Simulation summary

When TiRhCuSn in F-43m is calculated with DFT-PBEsol (remark: doubtful: the cell is unstable against strain in DFT), the C$_{11}$ is 165.1 GPa, the C$_{12}$ is 175.9 GPa and the C$_{44}$ is 70.70 GPa.
We ran DFT-HSE06 on InSc$_{6}$N$_{7}$ in Immm and found that its volume per atom is 11.5 Å3/atom.
When VP$_{2}$ in C2/m (uniaxial strain ε = +0.8% along [001]) is calculated with PBEsol+DMFT, the calculated E$_{gap}$ is 0.00 eV.
When CoLaH$_{6}$ in R-3m ((0001)-plane biaxial strain: -1%) is calculated with PET-OMat-S (machine-learned potential), the volume per atom is 8.3 Å3/atom.
We ran DFT-HSE06 on GaPt$_{2}$Zr$_{2}$Sb in I-42d (uniaxial strain ε = +2.4% along [110]) and found that its calculated E$_{gap}$ is 1.28 eV.
When Al$_{6}$AgSr in P4/mmm is calculated with DFT-PBEsol, the E$_{form}$ is -0.16 eV per atom.
When Bi$_{2}$SrO$_{4}$ in C2/m is calculated with r2SCAN+D3(BJ), the E$_{form}$ is -1.89 eV per atom.
When Cu$_{2}$NaPSe$_{4}$ in I-42m is calculated with DFT-r2SCAN, the volume per atom is 22.4 Å3/atom.
When PtMo$_{3}$Nb$_{3}$Ta in Pmmm is calculated with MACE-MPA-0 (machine-learned potential), the B$_{0}$ is 242 GPa.
We ran DFT-r2SCAN on InGa3PSb3 in Pmm2 (remark: without LO-TO splitting) and found that its highest phonon wavenumber at q = 0 (without LO–TO splitting) is 310 1/cm.
We ran DFT-PBEsol on NiCu2 in I4/mmm (remark: without LO-TO splitting) and found that its highest phonon wavenumber at q = 0 (without LO–TO splitting) is 261 1/cm.
We ran GW (G0W0@r2SCAN) on Sr2H4SeS3 in Cm and found that its calculated E$_{gap}$ is 5.57 eV.
When AlIn$_{3}$P$_{4}$ in I-42m ((100)-plane biaxial strain: -0.8%) is calculated with DFT-PBEsol (remark: doubtful), the static dielectric constant ε$_{0}$ is 12.9.
When Pt$_{2}$HfSr in P4/mmm is calculated with SevenNet-l3i5 (machine-learned potential), the E$_{form}$ is -0.98 eV per atom.
We ran DFT (LDA) on GaNi$_{4}$Sc in Cmmm and found that its DOS within ~0.2 eV of E$_{F}$ is 0.588 states/eV per atom.
We ran DFT-r2SCAN on triclinic Cs3ZnF6 in P-1 and found that its frequency of the lowest Γ-point optical mode (negative values denote imaginary frequencies) is 28.21 1/cm.